Calculated properties

When Co2 Cr1 Pt9 [P4/mmm] is calculated with DFT (r2SCAN), the minimum Co–Pt interatomic distance is 2.73 Å, the d$_{NN}$(Pt–Pt) is 2.73 Å and the minimum Cr–Pt interatomic distance is 2.74 Å.

When Ir4 Mg1 Zn8 [I4/mmm] is calculated with DFT (r2SCAN), the minimum Ir–Zn interatomic distance is 2.54 Å and the minimum Mg–Zn interatomic distance is 2.65 Å.

When Sr2Pd3Zn [P63/mmc] is calculated with DFT (r2SCAN), the minimum Pd–Zn interatomic distance is 2.70 Å and the minimum Sr–Pd interatomic distance is 3.17 Å.

We ran DFT (r2SCAN) on Ba2 O6 Ta1 Tl1 [I4/m] and found that its minimum Ta–O interatomic distance is 1.99 Å, its minimum Tl–O interatomic distance is 2.24 Å and its minimum Ba–O interatomic distance is 2.81 Å.